Simulation summary

Calculations on an O atom (bonded to 3 Ga; 2.84 Å from the defect) at interstitial H (charge -1; as H on metal; nearest metals Ga at 1.7 Å, In at 2.2 Å, Ga at 2.8 Å, Zn at 2.9 Å and In at 3.0 Å) in amorphous In-Ga-Zn oxide (In:Ga:Zn = 2:3:1) with r²SCAN (remark: not checked against measurements; a learned potential made the glass; usually not the lowest form at this charge; includes a lasting rearrangement of the glass; without the cell's charged background, about 0.2 eV higher per unit of positive charge; with the core hole its sign may differ) yield an O 1s XPS binding energy shift (initial-state approximation) referenced to the mean of all O sites in the defect-free film of 0.28 eV and an initial-state O 1s core-level shift (CLS) from the same atom's binding energy in the pristine structure of 0.05 eV. With r²SCAN, we obtain for an O atom (bonded to 4 In; to 3 In and 1 Zn without the defect; 3.39 Å from the defect) at an O vacancy with one H 2.5 Å away (charge -1; as H on metal; the missing O was bonded to 2 In and 2 Zn; the metals nearest to the vacant site are In at 1.6 Å, In at 1.9 Å, In at 2.5 Å, Zn at 2.5 Å and Zn at 2.8 Å) in amorphous 5:1:6 indium-gallium-zinc oxide (remark: not checked against measurements; a learned potential made the glass; it may ionize in a larger cell; metals trap two of the electrons, and in HSE06 such forms are almost never as stable as charge +1; includes a lasting rearrangement of the glass; without the cell's charged background, about 0.2 eV higher per unit of positive charge; with the core hole its sign may differ) an O 1s XPS binding energy shift (initial-state approximation) referenced to the mean of all O sites in the defect-free film of -0.28 eV and an initial-state O 1s core-level shift (CLS) from the same atom's binding energy in the pristine structure of -0.28 eV.